PBEsol gives Au3Cd2 (space group P-3m1, no. 164) a crystallographic density Dx of 13.46 g/cm³, an average nearest-neighbour interatomic distance of 2.763 Å, a lattice constant a of 4.539 Å, a cell parameter along the c axis of 5.641 Å and a mean bond length between the Cd site and its 11 nearest neighbours of 3.029 Å.